- As2Cl2InTa (Pm, monoclinic), +1.6% biaxial strain in the (001) plane, other dimensions held: PBE+D3(BJ) average distance from each atom to its closest neighbor 2.549 Å, d_min(As–first shell) 2.473 Å, largest As–ligand distance in the first coordination shell 2.667 Å
- AgS (F-43m), on the lattice of AgSe: DFT (PBE) average distance from each atom to its closest neighbor 2.583 Å, mean S-site bond distance (CN = 4) 2.583 Å
- OSn, isolated sheet, +0.8% biaxial strain in its plane: DFT (PBEsol) average distance from each atom to its closest neighbor 2.129 Å, thickness excluding van der Waals radii 2.664 Å, d_min(Sn–first shell) 2.129 Å, largest Sn–ligand distance in the first coordination shell 2.166 Å
- As2BaNi2 (I4/mmm, tetragonal), on the lattice of BaMo2As2: DFT (PBE) average distance from each atom to its closest neighbor 2.633 Å, mean Ni-site bond distance (CN = 8) 2.586 Å
- HfO6SnSr2 (Fm-3m, cubic), on the lattice of Sr2TiSnO6: DFT (PBE) average distance from each atom to its closest neighbor 2.179 Å, mean Hf-site bond distance (CN = 6) 2.016 Å
- Cu6Se5Te (P3m1, trigonal), +2% biaxial strain in the (0001) plane, other dimensions held: DFT (PBE) average distance from each atom to its closest neighbor 2.443 Å, d_min(Cu–first shell) 2.384 Å, largest Cu–ligand distance in the first coordination shell 2.556 Å
- Fe2Mn2Ni3Pt (Amm2, orthorhombic), +1% uniaxial strain along [100], other dimensions held: DFT (PBEsol) average distance from each atom to its closest neighbor 2.500 Å, d_min(Mn–first shell) 2.493 Å, largest Mn–ligand distance in the first coordination shell 2.656 Å
- GeSi6 (R3m), +1.5% shear strain between [11-20] and [1-100]: DFT (PBE) average distance from each atom to its closest neighbor 2.372 Å, d_min(Ge–first shell) 2.389 Å, largest Ge–ligand distance in the first coordination shell 2.425 Å